RPBE against the same structure relaxed again predicts that NaCdAs [P4/nmm] (compare: structure) has a RPBE energy relative to the lower-energy structure reported for its trial of 18 meV/atom.

RPBE against the same structure relaxed again gives PbFCl-type ZrOS (compare: structure) a RPBE energy relative to the lower-energy structure reported for its trial of 67 meV/atom.